crystal, space group, theory, DOS(EF) [per eV per atom]
orthorhombic ZrNb₂Ge, Cmcm, DFT-r2SCAN, 0.53
rhombohedral ordered Hf₀.₂₅Zr₀.₇₅Mn₂, R3m, DFT-r2SCAN, 0.71